| formula | space group | system | method | remark | result | measured |
|---|---|---|---|---|---|---|
| Rb₂NbBr₆ | Fm3̄m | - | r²SCAN | - | unit cell dimension a 10.60 Å; mass density 4.140 g/cc; avg. NN distance rNN 2.836 Å | - |
| C₅OsSe₅ | C2/c | - | rVV10 | - | ΔHf 0.9 eV per atom | - |
| Na₄UO₅ | I4/m | uniaxial strain ∥ [001]: +2.25% | r²SCAN | - | lowest ω_opt(Γ) (< 0 if imaginary) 127.2 cm⁻¹; mean electronic dielectric constant ε∞ 3.305; mean long-wavelength refractive index 1.818; birefringence n∥ − n⊥ relative to the optic axis 0.092 | - |
| MgGeO3 | P4mm | - | r²SCAN | doubtful: it includes the strain energy of another functional's geometry | ΔHf -2.0 eV per atom | MgGeO3 (phase not stated): formation enthalpy -1208.3 kJ/mol (298 K) |
| Li₃AgLu₄Se₈ | P3̄m1 | - | r²SCAN | - | hole effective mass (harmonic mean over directions) 0.380 m₀; optical transition energy (median) 5.637 eV | - |
| GaIn3N2Sb2 | Pm | - | rev-vdW-DF2 | - | R at 589 nm 59.84 %; real part of the complex refractive index at 589 nm 2.136; k at 589 nm 3.382; real part of the complex refractive index at 193 nm 1.071; k at 193 nm 1.856 | - |
| stannite-type CuMn₂InSe₄ | I4̄2m | uniaxial strain ∥ [110]: -1% | GGA-PBEsol | - | magnetic moment 0.0 Bohr magnetons per atom | - |
| Mg2Y3Sn | P-3m1 | +1.2% biaxial strain in the (0001) plane | r²SCAN | - | unit cell dimension a 5.384 Å; lattice parameter c 6.519 Å; mass density 4.404 g/cc; avg. NN distance rNN 3.191 Å; shortest Y–X distance (X in the first shell) 3.160 Å; distance from yttrium to the furthest atom in its first coordination sphere 3.825 Å | - |